First-principles data

Formula  System  Functional  Remark  Result
amorphous HfO2 on amorphous In2O3  added N atom (bonded to 2 In at 2.08 to 2.11 Å and 2 Hf at 2.12 to 2.20 Å; 0.3 Å into the amorphous In2O3 from the interface) at an O vacancy with 2 N in place of 2 O beside it (charge +2; 0.6 Å into the amorphous In2O3 from the interface) in a stack  PBEsol ΔSCF on HSE06 geometries  atoms' shifts narrowly missed their lab check; one small model of the interface; includes a wider rearrangement of the stack  N 1s photoelectron binding energy Eb (from the a-In2O3 valence-band top, scale anchored to one experimental line) 394.76 eV
LaAlO3 with an amorphous structure  reaction Al-O + H2 → Al-H + H-O of one molecule with one Al-O bond, at one 1.81 Å bond picked as typical, with the attacked Al bonded to 5 O, and the leaving O to 2 Al and 1 La at angles of 114° and 125° to the bond  PBE0-D3(BJ) on r2SCAN+rVV10 geometries  not checked against measurements; a learned potential made the glass; other bonds change too; the search is unsure in glasses with a metal  ΔE(free molecule + empty glass → pre-reaction complex) 0.82 eV